First-principles data

With r2SCAN+rVV10, we obtain for the band of the P-H stretch of PH bonded to two In and P (4 modes per cell) on InP(100)-(2×2), ending in P dimers with one H each (1.4 nm² supercell) an intensity-weighted harmonic frequency ΣI_iω_i/ΣI_i of 2391 1/cm, a band position with Morse anharmonic correction of 2297 1/cm and a harmonic wavenumber with deuterium substituted for hydrogen of 1717 1/cm. Calculations on the gas-phase reaction FeCl3 → FeCl2 + Cl with ωB97M-V//PBE0-D3(BJ) in PySCF (remark: unsure, as CCSD(T) disagrees) yield a reaction enthalpy for bond cleavage at 298 K of 196.2 kJ mol⁻¹. Calculations on the Tc + Ru system (two neutral atoms in free space) (lowest electronic state found, relative to the separated-atom limit) with scalar-relativistic Hartree-Fock (remark: not checked against measurements) yield a pair interaction energy at an interatomic distance of 0.7 Å of 919.6 eV, a pair interaction energy at an interatomic distance of 0.8 Å of 537.1 eV, a pair interaction energy at an interatomic distance of 0.9 Å of 313.2 eV, a pair interaction energy at an interatomic distance of 1 Å of 186.4 eV, a pair interaction energy at an interatomic distance of 1.1 Å of 112.2 eV and a pair interaction energy at an interatomic distance of 1.2 Å of 68.13 eV. With ωB97M(2)//PBE0-D3(BJ), we obtain for the gas-phase reaction Al(dmap)(CH3)2 → Al(CH3N(CH3)CHCH(CH3)O)(CH3) + CH4 (dmap: 1-dimethylamino-2-propoxide) (remark: not checked against measurements) an enthalpy of reaction at 298 K of 162.1 kJ mol⁻¹. Calculations on a C atom (in C13H17HfO; bonded to 3 H and C; one of 2 alike) of the adsorbed product of the step O-H* + Hf(MeCp)2Me(OMe) → O-Hf(MeCp)2(OMe)* + CH4 on α-cristobalite SiO2(101) with 4.9 single silanols per nm² (coverage 0.61 per nm²) with r2SCAN ΔSCF on r2SCAN+rVV10 geometries (remark: not checked against measurements; the product may have lower forms) yield a core-level C 1s binding-energy shift (relative to C bonded to 3 H and C in gaseous Hf(MeCp)2Me(OMe)) of -0.20 eV, an initial-state part of the C 1s shift (relative to C bonded to 3 H and C in gaseous Hf(MeCp)2Me(OMe)) of 0.45 eV and a final-state (screening) part of the C 1s shift (relative to C bonded to 3 H and C in gaseous Hf(MeCp)2Me(OMe)) of -0.65 eV. Calculations on a C atom (bonded to 3 H and C; one of 2 alike) of intact adsorbed HNEt2 on bare (100)-oriented silicon surface with asymmetric dimers in a primitive (2×2) pattern (adsorption density 0.85 nm⁻²) with r2SCAN ΔSCF on r2SCAN+rVV10 geometries yield a C 1s BE (vs. E_vac of the adsorbate-free surface, one-point calibration to experiment) of 290.66 eV. Calculations on the gas-phase bond fission of InH₂(AsH₃) yielding InH(AsH₃) + H with B2GP-PLYP-D3(BJ)//ωB97X-D3(BJ) (remark: not checked against measurements) yield an energy required to break the bond at T = 0 K of 1.41 eV. With r2SCAN molecular dynamics, we obtain for one impact of a neutral 15 eV He atom on adsorbate-free W(100) (normal incidence, impact parameters 1.87 and 1.94 Å to two top-layer W atoms, slab at 0 K, depth measured from the topmost host atom, positive inward) (remark: one trajectory, not a mean) a projectile–nearest-atom separation at 0.5 fs of 3.51 Å, a projectile–nearest-atom separation at 2.9 fs of 2.98 Å, a projectile–nearest-atom separation at 5.4 fs of 2.51 Å, a projectile–nearest-atom separation at 7.9 fs of 2.13 Å, a projectile–nearest-atom separation at 10.6 fs of 1.90 Å and a projectile–nearest-atom separation at 13.6 fs of 1.29 Å. With HSE06 hybrid DFT, we obtain for oxygen vacancy in amorphous mixed In–Ga oxide, metal ratio In:Ga = 2:1 (10-site average, 2 In + 1 Ga around O, EF = E_CBM, chemical potential from ½O₂) (remark: a learned potential made the glass; not checked against measurements; some of its traps are shallow in r2SCAN, and may ionise in a larger cell) a formation energy in charge state 0 of 3.48 eV. Calculations on ZnO in the wurtzite structure ((0001)-oriented film, +2% biaxial strain) with DFT-LDA (remark: the same calculation in r2SCAN+rVV10 missed its lab check) yield an ε∞ perpendicular to c of 5.10 and an ε∞ (E ∥ c) of 5.06. Calculations on the gas-phase Cl-loss channel [SiCl₂(NH₃)]⁺ → [SiCl(NH₃)]⁺ + Cl with ωB97M-V//ωB97X-D3(BJ) (remark: not checked against measurements) yield a D(0 K) of 2.70 eV. Calculations on P substituting for Al at the coincidence interface of Al-terminated θ-CuAl2(001) with two sheets of graphene (1.08 nm² per solute atom, 3:20 coincidence of surface unit cells, 15° in-plane rotation, strain in graphene of 3.5% and -0.4%) with rev-vdW-DF2 (remark: the same calculation in r2SCAN missed its lab check; an idealized interface, with no sites tried inside the graphene) yield a Rice-Wang strengthening energy per solute atom (positive = strengthening, negative = embrittling), solute remaining on the CuAl₂ surface of -0.01 eV.